Br1 Cl3 Na4 [Immm, orthorhombic], neutral Cl vacancy (site 1 of 2), biaxially strained by -0.75% in the (100) plane, cell of 32 atoms | DFT (PBE) (remark: doubtful) | net spin magnetic moment per cell: 1.002 μ_B
β-InSe [P63/mmc], Cd substituting for In, under -4.5% of biaxial strain in the (0001) plane, 1 in 16 | r2SCAN+rVV10 (remark: doubtful: the moment doesn't fit the electron count, so bands are partly filled on this k-mesh) | net spin magnetic moment per cell: 0.556 μ_B | largest local magnetic moment (spin contribution): 0.029 μ_B
Ga2 S1 Se1 [P6_3mc, hexagonal], As incorporated on the S sublattice, biaxial ε∥ = -1.5% on (0001), doping level 1/8 | PW91 (remark: doubtful: the moment doesn't fit the electron count, so bands are partly filled on this k-mesh) | net spin magnetic moment per cell: 0.556 μ_B | largest local magnetic moment (spin contribution): 0.053 μ_B
Ba2SnTiO6 [Amm2], neutral Ba vacancy, 30-atom cell | r2SCAN meta-GGA (remark: doubtful) | net spin magnetic moment per cell: 2 μ_B